Compound	Space group	Method	Real permittivity ε′ at 633 nm	Imaginary dielectric function ε2(633 nm)
Ti2GeN	P6_3/mmc	DFT-r2SCAN	1.4	20
La2MgIr4P3	P-4m2	DFT-r2SCAN	11	15
Ba2Au3Ga	Fmmm	DFT-r2SCAN	-5.9	13
SrAg5Se4	Immm	DFT-r2SCAN	5.5	2.0
La2Pd6As	C2/m	DFT-r2SCAN	1.9	16
Y2MgAu3Zn4	P-4m2	DFT-r2SCAN	-11	9.7
Sr3IrIn3Ge2	P-62m	DFT-r2SCAN	3.4	23
Sc2Pd6Pt	Fmmm	DFT-r2SCAN	3.5	24
RhZnSn	P4/nmm	DFT-r2SCAN	-2.1	6.9
Nb4Au2CN	P-3m1	DFT-r2SCAN	4.1	24
BaAgAl6	P4/mmm	DFT-r2SCAN	7.0	26
Rb2HgBr	Cmcm	r²SCAN+rVV10	2.0	2.8
Ca2Mg7	R-3m	DFT-r2SCAN	-17	11
La3Ir2Ga4	C2/m	DFT-r2SCAN	-0.48	18
BaSrPdAu	F-43m	DFT-r2SCAN	2.9	18
Sc3Ni2PdSn3	P-62m	DFT-r2SCAN	7.2	26
LaSc2Cu6	P6/mmm	DFT-r2SCAN	-10	9.4
Ba2Ga2Sn3	C2/m	DFT-r2SCAN	7.6	25
Au6Sn2Sb	C2/m	DFT-r2SCAN	-17	23
LaYAsSe	R3m	r²SCAN+rVV10	4.7	1.2
Ti2PdC	R-3m	DFT-r2SCAN	3.4	14
La4GaSe3	Pm-3m	r²SCAN+rVV10	-0.21	7.9
YRh3Zn2	P6/mmm	DFT-r2SCAN	-12	17
SrPd5As2	Immm	DFT-r2SCAN	-0.44	14
Zr2Au	C2/m	DFT-r2SCAN	1.3	25
Sc2Rh12Si7	P-3	DFT-r2SCAN	-2.0	25
YMgPd4Zn2	R-3m	DFT-r2SCAN	-9.5	10
Mg2IrB6	Pbam	DFT-r2SCAN	16	8.6
Ca5Pd2Au	I4/mcm	DFT-r2SCAN	-8.8	12
Nb6VCr	I4/mmm	DFT-r2SCAN	-4.3	26
Ta2NbSi6	C222	DFT-r2SCAN	20	15
ZrRhCu4	F-43m	DFT-r2SCAN	9.3	24